HSE12s predicts that the (110) surface plane of Pd4AgO8 (C2/m, No. 12) (10.4 Å thick film) has a density of states within about 0.2 eV of the Fermi level of 0.428 states/eV per atom.
DFT-PBEsol gives ScFe4Ga4Al4 (I4/mmm, No. 139) an energy of formation of -0.4 eV per atom.
DFT-r2SCAN gives the (010) surface plane of FrSeO2F (P2_1/m, No. 11) (13.2 Å thick film) a surface energy of 0.2 J/m².
r2SCAN+SOC predicts that a neutral N interstitial defect in AgAl2Te4 (P-42m, No. 111) (relative to the pure elements, supercell of 28 atoms) (remark: doubtful: it includes the strain energy of another functional's geometry) has a defect formation energy of 0.8 eV.